{"formula": "tetragonal TiPt2Cu", "sg": "I4/mmm", "xc": "PET-OMAD-S (machine-learned potential)", "average volume per atom [Å³ per atom]": 14.0}
{"formula": "trigonal TiZr2S3Se3", "sg": "P3m1", "xc": "rVV10", "average volume per atom [Å³ per atom]": 23.5}
{"formula": "LaAgOSe", "sg": "P4/nmm", "case": "-2% uniaxial strain along [001]", "xc": "HSE", "average volume per atom [Å³ per atom]": 19.9}
{"formula": "orthorhombic Cs2PdBr3Cl", "sg": "Amm2", "xc": "r²SCAN", "average volume per atom [Å³ per atom]": 41.4}
{"formula": "MgCdTe2", "sg": "P-4m2", "case": "at 1 GPa", "xc": "GGA-PBEsol", "average volume per atom [Å³ per atom]": 33.0}
{"formula": "GeSiC2", "sg": "P-4m2", "case": "at 10 GPa", "xc": "MACE-MPA-0+D3(BJ) (machine-learned potential)", "average volume per atom [Å³ per atom]": 10.7}
{"formula": "cubic germanium antimonide (GeSb)", "sg": "Fm-3m", "xc": "GGA-PBEsol", "average volume per atom [Å³ per atom]": 23.5}
{"formula": "tetragonal B3N2As", "sg": "I-4m2", "case": "+0.75% uniaxial strain along [110]", "xc": "SCAN", "average volume per atom [Å³ per atom]": 8.2}